{"compound": "intermetallic V3Mn6Al2Ga", "space_group": "#71", "method": "r2SCAN+rVV10", "remark": "doubtful: it includes the strain energy of another functional's geometry", "ΔH_mix relative to VMn2Ga (Fm-3m) and VMn2Al (Fm-3m) [meV per atom]": 0.457}